DFT results

DFT-r2SCAN predicts that fluorite-type platinum dialuminide has a density of states within about 0.2 eV of the Fermi level of 0.373 states/eV per atom and a mean Fermi velocity of 10.46 10⁵ m/s.
DFT-PBEsol predicts that tetragonal titanium disulphide (space group No. 122) has a shear modulus (Hill average) of 9.34 GPa, a Young's modulus (Hill average) of 23.01 GPa, an elastic constant C11 of 23.93 GPa, an elastic constant C12 of 2.22 GPa and an elastic constant C13 of 13.21 GPa.
WC gives BeGa2O4 (space group P21/m) a calculated band gap of 2.62 eV.
SevenNet-l3i5 (machine-learned potential) predicts that trigonal Cu4 Ga3 In1 O8 (space group No. 164) (under biaxial strain of -1% in the (10-10) plane) has an energy relative to the unstrained cell of 2.456 meV/atom and a mean in-plane stress, positive in tension of -3.301 GPa.